monoclinic HfO₂, substitutional S on the O site paired with substitutional S on the O site, charge -1, spin 1/2, on the O site with 3 Hf at a mean 2.08 Å and the O site with 3 Hf at a mean 2.08 Å, about C1 symmetry, nucleus: O with 4 Hf at 2.11 to 2.26 Å, 2.11 Å from the atom with the most spin by HSE06 -> site-projected net spin of p character (PAW sphere) 0.022 electrons
θ-Al₂O₃ [C2/m, No. 12], substitutional N on the O site paired with substitutional Mg on the Al site, charge +1, spin 1/2, on the O site with 3 Al at a mean 1.83 Å and the Al site with 6 O at a mean 1.93 Å, about C1 symmetry, nucleus: O with 1 N at 1.38 Å and 2 Al at 1.86 to 2.23 Å, 1.38 Å from the atom with the most spin by HSE06 -> site-projected net spin of p character (PAW sphere) 0.153 electrons
beta-Ga2O3 [C2/m], Li on Ga's site next to Si on Ga's site, charge +1, spin 1, on the Ga site with 4 O at a mean 1.84 Å and the Ga site with 4 O at a mean 1.84 Å, about C1 symmetry, nucleus: O with 1 Li at 1.97 Å and 2 Ga at 2.00 to 2.03 Å, with the most spin by HSE06 -> site-projected net spin of p character (PAW sphere) 0.729 electrons
β-Si₃N₄, substitutional Re on the Si site, charge +2, spin 1/2, about Cs symmetry, nucleus: N with 2 Si at 1.77 to 1.79 Å and 1 Re at 1.85 Å, 1.85 Å from the atom with the most spin by HSE06 -> site-projected net spin of p character (PAW sphere) -0.002 electrons